First-principles data

omega-titanium, at 12 GPa
functional: LAK
mean Fermi velocity ⟨vF⟩: 2.282 10⁵ m/s

NiAgCu2 (I4/mmm)
functional: DFT (PBE)
mean Fermi velocity ⟨vF⟩: 5.876 10⁵ m/s

D022 vanadium trialuminide, -2.4% uniaxial strain along [110], other dimensions held
functional: DFT (PBEsol)
mean Fermi velocity ⟨vF⟩: 2.179 10⁵ m/s
strain-induced change in total energy: 8.607 meV/atom
stress along the uniaxial loading direction (positive for tension): -8.300 GPa

alpha-Zr (P63/mmc)
functional: DFT (PBE)
remark: doubtful
mean Fermi velocity ⟨vF⟩: 3.035 10⁵ m/s

B2 CuPd (Pm-3m, no. 221)
functional: DFT (r2SCAN)
mean Fermi velocity ⟨vF⟩: 4.197 10⁵ m/s
G_Hill: 48.56 GPa
isotropic Young's modulus in the Voigt–Reuss–Hill (VRH) scheme: 133.2 GPa
single-crystal elastic constant C11: 198.9 GPa
single-crystal elastic constant C12: 160.7 GPa
single-crystal elastic constant C44: 88.90 GPa

trinickel silicide (Ni3Si) (Pm-3m, no. 221), -0.8% uniaxial strain along [111]
functional: DFT (PBE)
mean Fermi velocity ⟨vF⟩: 1.622 10⁵ m/s
strain-induced change in total energy: 0.714 meV/atom
stress along the uniaxial loading direction (positive for tension): -2.643 GPa

cubic rhenium(VI) oxide
functional: DFT (PBE)
mean Fermi velocity ⟨vF⟩: 8.687 10⁵ m/s

ZnGa2 (Fm-3m, no. 225)
functional: DFT (PBEsol)
remark: doubtful
mean Fermi velocity ⟨vF⟩: 13.17 10⁵ m/s